formula, symmetry, functional, result
BiIn₂, P6₃/mmc, r2SCAN+SOC, density of states within about 0.2 eV of the Fermi energy 0.400 states/eV per atom
L12 CrNi3, Pm-3m, HSEsol, density of states within about 0.2 eV of the Fermi energy 0.416 states/eV per atom; electron spin polarization in an energy window around E_F 71.66 %; largest local magnetic moment (spin contribution) 3.502 μB
AsBaO₆Pd, P312, rev-vdW-DF2, density of states within about 0.2 eV of the Fermi energy 0.646 states/eV per atom
AlN₂SiTi₄, P-6m2, r2SCAN+rVV10, density of states within about 0.2 eV of the Fermi energy 0.435 states/eV per atom
AlMn₂Mo, Fm-3m, PBEsol, density of states within about 0.2 eV of the Fermi energy 0.790 states/eV per atom; ⟨v_F⟩ 2.477 10⁵ m/s; electron spin polarization in an energy window around E_F -69.52 %; largest local magnetic moment (spin contribution) 0.640 μB
Al₄PtSi, R-3m, rMS-RPBEl, density of states within about 0.2 eV of the Fermi energy 0.296 states/eV per atom
As₂CoRuSr, I-4m2, r2SCAN+SOC, density of states within about 0.2 eV of the Fermi energy 0.381 states/eV per atom
IrTa, Cmcm, PBEsol, density of states within about 0.2 eV of the Fermi energy 0.598 states/eV per atom; ⟨v_F⟩ 4.151 10⁵ m/s; G_Hill 95.50 GPa; Hill Young's modulus E_H 257.4 GPa; intraband plasma frequency ω_p (isotropic average) 4.583 eV; ρ × λ (directional average) 11.96 10⁻¹⁶ Ω m²